First-principles data

amorphous Si40C44H60 (SiC:H, [H] = 42 at.%), reaction Si-Si + NH3 → Si-NH2 + H-Si of one molecule with one Si-Si bond, one typical scissile bond of 2.33 Å, first coordination shell of the attacked Si: 1 H, 1 C, 2 Si, of the leaving Si: 3 C, 1 Si at 99°, 103° and 114° from the bond / PBE0-D3(BJ) on r2SCAN+rVV10 geometries (remark: barely checked against measurements; the glass is a bond-switching model; other bonds change too; probably about 0.2 eV too low, to judge by coupled cluster on molecules) / activation barrier (from the molecule's lowest state beside the bond): 1.64 eV